DFT results

Calculations on Rb6PbCl8 (R-3) with r²SCAN+rVV10 yield a density of states effective mass for electrons of 6.3 m_0, a N_c at room temperature of 3.9e+20 per cm³, a CB1–CB2 separation of 0.08 eV, a hole effective mass m_p* of 20 m_0, a m*_DOS,h of 10 m_0 and a valence-band effective DOS at room temperature of 8.3e+20 per cm³.
Calculations on Cr₂SbS₂ (No. 11) with r2SCAN yield a heat of formation of -0.64 eV per atom.
With r²SCAN+rVV10 shifted to the HSE06 gap, we obtain for Rb₂Ag₂PuSe₄ (No. 12) a calculated absorption onset relative to the band gap of 0.40 eV, a direct absorption edge (α = 10 μm⁻¹) of 1.22 eV, an α_dir(589 nm) of 6.1 per μm and an ideal solar conversion efficiency of a 0.5 micron thick PV cell without phonon-assisted absorption of 18.8 %.
Calculations on Li₂HgGeSe₄ (No. 121) with r²SCAN+rVV10 yield a density of states effective mass for electrons of 0.17 m_0, a N_c at room temperature of 1.7e+18 per cm³, a CB1–CB2 separation of 1.83 eV, a hole effective mass m_p* of 0.97 m_0, a m*_DOS,h of 2.5 m_0 and a valence-band effective DOS at room temperature of 1e+20 per cm³.
Calculations on Ba₂CaPd₄Sb₃ (No. 115) with r²SCAN+rVV10 yield a plasma frequency ω_p of 3.13 eV, a root mean square (RMS) electron velocity on the Fermi surface of 4.29 ×10⁵ m/s, a resistivity–mean free path product (ρλ) of 23.5 ×10⁻¹⁶ Ω m², a lowest plasma frequency ω_p of 2.35 eV, a largest principal value of ω_p of 3.46 eV and a resistivity × MFP along the best axis of 18.6 ×10⁻¹⁶ Ω m².
Calculations on MgNb₂Ir₂ (No. 127) with r2SCAN yield a Bader volume averaged over Mg sites of 7.0 Å³, a Bader volume averaged over Nb sites of 14.7 Å³ and a Bader volume averaged over Ir sites of 24.6 Å³.
Calculations on PdPtGe₂ (No. 11) with r2SCAN yield a Re(ε) at 633 nm of 5.0 and an imaginary dielectric function ε_2(633 nm) of 21.
With r2SCAN, we obtain for BaIr₂GeP (No. 107) a magnitude of e²qQ/h at the Ge site of 19.4 MHz, a highest nuclear quadrupole resonance frequency of germanium of 3.23 MHz, a principal component of the electric field gradient at the phosphorus site of -2.55 ×10²¹ V/m² and a P quadrupolar asymmetry parameter η_Q of 0.00.